Computed values

monoclinic Al15AgNi2Nb3 (Cm, #8) by HSE06 hybrid DFT => density of states within about 0.4 eV of the Fermi level 0.322 states/eV per atom
4Hb-TaSe2, (10-10) in-plane biaxial strain of +1.2% by TM => density of states within about 0.4 eV of the Fermi level 0.552 states/eV per atom
Ta5WCo6 (Immm) by DFT (PBEsol) => density of states within about 0.4 eV of the Fermi level 0.944 states/eV per atom, shear modulus (Hill average) 62.08 GPa, Young's modulus (Hill average) 172.1 GPa, Poisson's ratio (Hill average) 0.386, longitudinal speed of sound in a polycrystal 4.772 km/s, transverse speed of sound in a polycrystal 2.057 km/s
HfNbCrN3 (C2) by DFT (PBEsol) => density of states within about 0.4 eV of the Fermi level 0.465 states/eV per atom, spin polarisation near the Fermi level 9.17 %, largest spin moment on one atom 2.007 μB
tetragonal In2Zn12ZrHf (I4/mmm, #139) by rMS-RPBEl => density of states within about 0.4 eV of the Fermi level 0.424 states/eV per atom
tetragonal Cu2PtMn (I4/mmm, #139), spiral magnetic structure, 120° turn angle by AM05 => density of states within about 0.4 eV of the Fermi level 0.491 states/eV per atom, largest spin moment on one atom 3.561 μB, energy relative to the parallel start 94.79 meV per Mn atom
Fe3Ir5 (P2/m) by BEEF-vdW => density of states within about 0.4 eV of the Fermi level 0.988 states/eV per atom, largest spin moment on one atom 2.355 μB
Ta3Nb4Fe (P4/mmm), spins ferromagnetic by mBEEF => density of states within about 0.4 eV of the Fermi level 1.064 states/eV per atom, spin polarisation near the Fermi level 3.24 %, largest spin moment on one atom 1.767 μB